First-principles data

MoP (molybdenum phosphide) (P-6m2), free-standing (11-20) nanofilm (thickness 0.65 nm), 4 atomic layers thick, top surface covered by an ordered oxygen overlayer at 5.6 atoms nm⁻² by r2SCAN meta-GGA (remark: magnetic here, unlike the bulk, perhaps spuriously) => relaxed interlayer spacing d_1,2 (layers numbered from the top) 1.684 Å, relaxed interlayer spacing d_2,3 (layers numbered from the top) 1.610 Å, relaxed interlayer spacing d_3,4 (layers numbered from the top) 1.543 Å
NbAs (I41md), free-standing 0.69 nm thick (100) film, 4 atomic layers, with 2.4 Cl atoms/nm² adsorbed in an ordered layer on the top face by r2SCAN meta-GGA => relaxed interlayer spacing d_1,2 (layers numbered from the top) 1.626 Å, relaxed interlayer spacing d_2,3 (layers numbered from the top) 1.816 Å, relaxed interlayer spacing d_3,4 (layers numbered from the top) 1.636 Å
Co (cobalt) (P63/mmc), free-standing (10-10) nanofilm (thickness 2.98 nm), slab of 28 atomic layers cleaved to leave Co 0.71 Å above the underlying plane on each face by DFT (PBEsol) => relaxed interlayer spacing d_1,2 (layers numbered from the top) 0.615 Å, relaxed interlayer spacing d_2,3 (layers numbered from the top) 1.433 Å, relaxed interlayer spacing d_3,4 (layers numbered from the top) 0.698 Å